DFT results

We ran MEAM (force field) on B2 NiMn (+3% uniaxial strain along [001]) and found that its lowest zone-center optical phonon frequency (negative if imaginary) is 306.4 cm^-1.
When CeIrCoO6 [P312] is calculated with GGA-PBEsol, the lowest zone-center optical phonon frequency (negative if imaginary) is 129.6 cm^-1.
When AgNi2AlO4 [I-42m] (+2.4% biaxial strain in the (110) plane) is calculated with BEEF-vdW, the lowest zone-center optical phonon frequency (negative if imaginary) is -290.4 cm^-1.
When Cu2Ga2S3Se [Cm] is calculated with rVV10, the lowest zone-center optical phonon frequency (negative if imaginary) is -30.75 cm^-1.
When SiCN2 [Pmn21] (+2% biaxial strain in the (001) plane) is calculated with GGA-PBEsol, the lowest zone-center optical phonon frequency (negative if imaginary) is 118.2 cm^-1, the one-third of the trace of the high-frequency dielectric tensor is 5.679 and the directionally averaged long-wavelength refractive index is 2.383.
When RhAlF6 [R-3] is calculated with HISS, the lowest zone-center optical phonon frequency (negative if imaginary) is 141.4 cm^-1.
When RbKO2 [C2/c] is calculated with LDA, the lowest zone-center optical phonon frequency (negative if imaginary) is 72.02 cm^-1.
We ran HSE12s on Ag2CuAl9 [P-3m1] and found that its lowest zone-center optical phonon frequency (negative if imaginary) is 44.99 cm^-1.
When Ba4BiAsO8 [Cmmm] (+1.5% uniaxial strain along [100], other dimensions held) is calculated with HSE, the lowest zone-center optical phonon frequency (negative if imaginary) is -47.19 cm^-1.
We ran r²SCAN on Na3Sr3P2Sb [P-62m] and found that its lowest zone-center optical phonon frequency (negative if imaginary) is 76.11 cm^-1, its one-third of the trace of the high-frequency dielectric tensor is 7.193 and its directionally averaged long-wavelength refractive index is 2.682.
When NbAs (niobium arsenide) [I41md] (+2% biaxial strain in the (110) plane) is calculated with LDA, the lowest zone-center optical phonon frequency (negative if imaginary) is 145.1 cm^-1.
We ran GGA-PBEsol on Ti4NiAl [I422] and found that its lowest zone-center optical phonon frequency (negative if imaginary) is -35.55 cm^-1.
When AgAlTe2 (silver aluminum telluride) [I-42d] is calculated with GGA-PBEsol, the lowest zone-center optical phonon frequency (negative if imaginary) is 31.77 cm^-1, the average κ_L at 300 K is 2.401 W/m·K, the κ_L perpendicular to c at 300 K is 2.461 W/m·K, the κ_ph ∥ c at 300 K is 2.280 W/m·K and the isotopically pure lattice thermal conductivity κ_pure at 300 K, averaged over x, y and z is 2.414 W/m·K.
When TiAuGa2 [P4/mmm] is calculated with r²SCAN, the lowest zone-center optical phonon frequency (negative if imaginary) is 85.06 cm^-1.
We ran PET-OMat-S (machine-learned potential) on YZrIn [P63/mmc] and found that its lowest zone-center optical phonon frequency (negative if imaginary) is -80.88 cm^-1.
When CdI2-type silicon disulfide (+2.25% uniaxial strain along [11-20], other dimensions held) is calculated with PET-OMAD-S+D3(BJ) (machine-learned potential), the lowest zone-center optical phonon frequency (negative if imaginary) is 247.2 cm^-1.
When Cu2Bi2O2SSe [P4mm] (+1.2% uniaxial strain along [001]) is calculated with MACE-MPA-0+D3(BJ) (machine-learned potential), the lowest zone-center optical phonon frequency (negative if imaginary) is 53.09 cm^-1.
When Al7N3Sb4 [R3] is calculated with PET-OMat-S (machine-learned potential), the lowest zone-center optical phonon frequency (negative if imaginary) is 79.64 cm^-1.
When Zr2Cd3 [P4/nmm] (on the lattice of Zr2Au3) is calculated with GGA-PBEsol, the lowest zone-center optical phonon frequency (negative if imaginary) is 23.80 cm^-1.
We ran r²SCAN+D3(BJ) on rhombohedral Sb2Te3 [R-3m] (+3.6% shear strain between [1-100] and [11-20]) and found that its lowest zone-center optical phonon frequency (negative if imaginary) is 46.35 cm^-1.
We ran HSE on BaSi2 (barium disilicide) [P4332] (+2% biaxial strain in the (111) plane) and found that its lowest zone-center optical phonon frequency (negative if imaginary) is 52.44 cm^-1.
We ran GGA-PBEsol on ferroelectric lithium niobate [R3c] and found that its lowest zone-center optical phonon frequency (negative if imaginary) is 147.9 cm^-1, its average κ_L at 300 K is 4.070 W/m·K, its κ_L perpendicular to c at 300 K is 3.605 W/m·K, its κ_ph ∥ c at 300 K is 5.001 W/m·K and its isotopically pure lattice thermal conductivity κ_pure at 300 K, averaged over x, y and z is 4.076 W/m·K. As measured, LiNbO3 (R3c) has a thermal conductivity of 4.2 W/(m K) (trigonal, 298 K), a thermal conductivity of 4.5 W/(m K) (single crystal, in the basal plane, 300 K) and a thermal conductivity of 4.4 W/(m K) (single crystal, along c, 300 K).
When BaFeAsO6 [P312] is calculated with MACE-MPA-0 (machine-learned potential) (remark: not the ground state), the lowest zone-center optical phonon frequency (negative if imaginary) is 83.89 cm^-1.
When LiInSb [P-3m1] is calculated with GGA-PBEsol, the lowest zone-center optical phonon frequency (negative if imaginary) is 39.92 cm^-1.